r2SCAN+rVV10 run on tetragonal P4mm BaTiO3(001) ferroelectric capacitor with Pt(001) electrodes under short-circuit boundary conditions, 17 cation planes thick, ending in BaO, fcc Pt strained to fit the film, abrupt single-domain model, with Sr in place of all the outermost cations at its top interface, polarized away from the top interface, planes counted from the interface that the polarization points away from (remark: not checked against measurements) finished: N(EF) in cation plane 13 = 1.5e-06 per eV per cation, N(EF) in cation plane 14 = 0.00038 per eV per cation, N(EF) in cation plane 15 = 0.00013 per eV per cation, N(EF) in cation plane 16 = 0.0064 per eV per cation, N(EF) in cation plane 17 = 0.018 per eV per cation